{"formula": "hydroxylated monoclinic ZrO2(001), with 7.5 bridging OH per nm²", "case": "reaction O-H* + Ta(NMe2)5 → O-Ta(NMe2)4* + HNMe2 (first ligand exchange), 1.07 nm² cell", "xc": "r²SCAN+rVV10", "Ta-O bond length of the newly formed bond in the product [angstrom]": 2.11}